Calculations on monoclinic CrMoSe6 (space group Pm) (P = 1.5 GPa) with rVV10 yield a longest Cr bond length in the first coordination shell of 2.322 angstrom and a relative change in volume ΔV/V0 of -7.630 %.